First-principles data

compound; symmetry; case; functional; result
Ag2SnTe3; Cmc21, #36; (110) facet, 13.5 Å film; HSE; "mean distance to the nearest neighbour 2.734 Å; distance between the film's outermost nuclei 11.98 Å; shortest distance between two atoms 2.662 Å"
IrPtTe6; R-3, #148; (11-20) facet, 13.1 Å film; r²SCAN; "mean distance to the nearest neighbour 2.629 Å; distance between the film's outermost nuclei 12.71 Å; shortest distance between two atoms 2.567 Å"
Y3Pd2Zn; P-3m1; (10-10) surface, 4.3 Å film; r²SCAN; "mean distance to the nearest neighbour 2.815 Å; distance between the film's outermost nuclei 3.132 Å; shortest distance between two atoms 2.732 Å"
RhNiCuGa; -; (110) film, about 8 Å thick, with Au for the outermost Cu; GGA-PBEsol; "mean distance to the nearest neighbour 2.482 Å; height between the outermost atoms 7.021 Å; distance from a replaced site to the nearest atom of the rest of the film 2.570 Å"
In5GaAs2Sb4; C2, #5; (100) facet, 6.7 Å film; r²SCAN; "mean distance to the nearest neighbour 2.685 Å; distance between the film's outermost nuclei 5.112 Å; shortest distance between two atoms 2.590 Å"
KScSe2; R3m, #160; (11-20) facet, 9.8 Å film; HSE; "mean distance to the nearest neighbour 2.764 Å; distance between the film's outermost nuclei 9.019 Å; shortest distance between two atoms 2.542 Å"
MoNi2; P6/mmm, #191; (10-10) facet, 10.5 Å film; r²SCAN; "mean distance to the nearest neighbour 2.385 Å; distance between the film's outermost nuclei 9.355 Å; shortest distance between two atoms 2.314 Å"
Y2CoSi2; C2/m, #12; (010) facet, 8.2 Å film; r²SCAN; "mean distance to the nearest neighbour 2.520 Å; distance between the film's outermost nuclei 6.344 Å; shortest distance between two atoms 2.243 Å"
CeCuOTe; P4/nmm, #129; (100) facet, 12.1 Å film; GGA-PBEsol; "mean distance to the nearest neighbour 2.383 Å; distance between the film's outermost nuclei 10.35 Å; shortest distance between two atoms 2.175 Å"
ScGa2AlO6; C2/c, #15; (001) facet, 10.3 Å film; HSE; "mean distance to the nearest neighbour 1.827 Å; distance between the film's outermost nuclei 9.404 Å; shortest distance between two atoms 1.739 Å"
orthorhombic PtSi; Pnma; (001) surface, 11.8 Å film; r²SCAN; "mean distance to the nearest neighbour 2.402 Å; distance between the film's outermost nuclei 10.92 Å; shortest distance between two atoms 2.360 Å"
AlGeP; P3m1, #156; (11-20) facet, 3.9 Å film; r²SCAN; "mean distance to the nearest neighbour 2.310 Å; distance between the film's outermost nuclei 2.665 Å; shortest distance between two atoms 2.289 Å"
CdSnS2; P63mc; (11-20) surface, 6.0 Å film; HSE; "mean distance to the nearest neighbour 2.525 Å; distance between the film's outermost nuclei 4.560 Å; shortest distance between two atoms 2.460 Å"
ordered ZrIn0.5Al0.5; Pmmm, #47; (110) facet, 10.0 Å film; r²SCAN; "mean distance to the nearest neighbour 3.014 Å; distance between the film's outermost nuclei 7.915 Å; shortest distance between two atoms 2.990 Å"
InGa3AsSb3; R3m; (11-20) surface, 4.3 Å film; r²SCAN; "mean distance to the nearest neighbour 2.558 Å; distance between the film's outermost nuclei 3.189 Å; shortest distance between two atoms 2.398 Å"
CoNiSi2; P21, #4; (100) facet, 13.2 Å film; r²SCAN; "mean distance to the nearest neighbour 2.263 Å; distance between the film's outermost nuclei 12.40 Å; shortest distance between two atoms 2.196 Å"
Nb2CN; Cmc21, #36; (110) facet, 8.2 Å film; r²SCAN; "mean distance to the nearest neighbour 2.141 Å; distance between the film's outermost nuclei 7.123 Å; shortest distance between two atoms 2.066 Å"
Pd2AuSi4; R-3m, #166; (10-11) facet, 10.0 Å film; r²SCAN; "mean distance to the nearest neighbour 2.450 Å; distance between the film's outermost nuclei 8.322 Å; shortest distance between two atoms 2.402 Å"
MgRh4Se8; F-43m, #216; (001) facet, 15.6 Å film; r²SCAN; "mean distance to the nearest neighbour 2.457 Å; distance between the film's outermost nuclei 13.55 Å; shortest distance between two atoms 2.332 Å"
MgSc3In2; P-3m1, #164; (10-10) facet, 8.6 Å film; r²SCAN; "mean distance to the nearest neighbour 3.009 Å; distance between the film's outermost nuclei 7.201 Å; shortest distance between two atoms 2.945 Å"
RhNi4Al5; P4/mmm; (110) surface, 8.2 Å film; r²SCAN; "mean distance to the nearest neighbour 2.438 Å; distance between the film's outermost nuclei 6.385 Å; shortest distance between two atoms 2.377 Å"
Zr3VTe8; R-3m, #166; 2D sheet, 1 layer; r2SCAN+D3(BJ); "mean distance to the nearest neighbour 2.834 Å; height between the outermost atoms 3.645 Å; lattice constant a 7.805 Å"
Y2Pt; Pnma, #62; (001) facet, 4.4 Å film; r²SCAN; "mean distance to the nearest neighbour 2.700 Å; distance between the film's outermost nuclei 2.456 Å; shortest distance between two atoms 2.700 Å"
Sc3Zr2Co2; C2/m, #12; (001) facet, 14.9 Å film; r²SCAN; "mean distance to the nearest neighbour 2.516 Å; distance between the film's outermost nuclei 13.83 Å; shortest distance between two atoms 2.419 Å"